wurtzite AlN doped with 4.17% Dy on the cation sites, stress-free, one Al46Dy2N48 SQS, homogeneous ferroelectric reversal along the path through the layered-hexagonal nonpolar reference / r2SCAN+rVV10 (remark: this method missed its lab check; real films switch at far lower fields) / homogeneous-switching coercive field from the path's steepest slope, forward 30.8 MV/cm / intrinsic E_c from the steepest slope of the path (backward) 30.7 MV/cm
reaction Al(CH3CH(CH2)CH3)(CH3CH(CH3)O)* → Al(CH3CH(CH3)O)* + CH3CH(CH2)CH3* on Al-terminated γ-TiAl(110) / harmonic transition-state theory on r2SCAN+rVV10//rev-vdW-DF2 (remark: the same calculation in rev-vdW-DF2 missed its lab check on barriers; the slab's lower magnetic state isn't used) / log10 of the forward rate coefficient in s⁻¹ at 200 °C 2.2 / log10 of the forward rate coefficient in s⁻¹ at 300 °C 4.1 / log10 of the forward rate coefficient in s⁻¹ at 400 °C 5.4 / log10(k_rev/s⁻¹) at 300 °C, per site at unit coverages 11.4
hydrogenated amorphous silicon, with 10% H (modelled as H12Si108), reaction Si-H + H2O → Si-OH + H2 of one molecule with one Si-H bond, at one 1.5 Å bond picked for a low product, with the attacked Si bonded to 1 H and 3 Si, and the leaving H to 1 Si, in the product / r2SCAN+rVV10 (remark: a learned potential made the glass) / internuclear distance r between the attacked silicon and the oxygen of the attacking molecule 1.67 Å
e + InCl3(pyridine) → InCl2(pyridine) + Cl⁻ (dissociative attachment, gas phase), py: pyridine / r2SCAN-D4//ωB97X-D3(BJ) (remark: not checked against measurements) / E_th (thermochemical, 0 K) 0.38 eV
monoclinic-phase HfO2(-111) without adsorbates, one impact of a neutral 25 eV H atom, incident along the normal, aimed at a point 0.1 Å from the highest Hf atom, on a line that passes 1.69 Å from O at the top and 0.10 Å from Hf 0.9 Å below the top, slab at 0 K, at the moment of the greatest force on the projectile / DFT (r2SCAN) (remark: not checked against measurements; one trajectory, not a mean) / P.E. w.r.t. the resting slab and a non-interacting projectile 24.39 eV
polar Pca2₁ phase of HfO2 doped with N on 3.12% of anion sites and compensated by vacancies on 1.56% of O sites, fully relaxed Hf32O61N2 supercell / hybrid DFT (HSE06) (remark: not checked against measurements) / calculated bandgap energy (counting any defect levels) 4.84 eV
methylated amorphous SiO2 with 2.8 Si-CH3/nm² and 1.4 OH/nm² (model of SiOCH), H2 adsorbed on a full inhibitor layer of butylphosphonic acid (bound by BuPO3H2 + OH* → PC4H10O3* + H2O; 0.7 per nm²), 1.45 nm² periodic slab model / optB88-vdW//r2SCAN+rVV10 (remark: r2SCAN+rVV10 missed its lab check on layers' densities and losses; one patch of a glass that a learned potential made; the slab may have a lower form) / ΔE_ads for the molecularly adsorbed state (negative = stable) -0.14 eV
amorphous Ga2O3, Ga atom (neighbours O at 1.84, 1.85 and 1.89 Å; nearest metal Ga at 3.17 Å; 3.75 Å from the defect) with the most spin in its sphere at an O vacancy holding two H (charge +1; as one H on metal and a hydroxyl; the missing O was bonded to 3 Ga; nearest metals Ga at 2.0 Å, Ga at 2.2 Å, Ga at 2.6 Å, Ga at 2.7 Å and Ga at 2.9 Å) / DFT (r2SCAN) (remark: a learned potential made the glass; this form is never the stable one in HSE06) / N_s↑ − N_s↓ in the atom's PAW sphere 0.147 electrons / l = 1 projected spin population in the atom's PAW augmentation sphere 0.133 electrons / d-orbital spin population in the atom's PAW sphere 0.002 electrons